DFT results

Crystal  System  Method  Remark  E − E_polar [meV per 10-atom cell]
CuInP2Se6 monolayer with the CuInP2S6 prototype structure  at -1% biaxial strain, in a form with the mobile ion in the middle plane, moved towards the other metal, on the polar form's lattice  LDA  not checked against measurements  37.85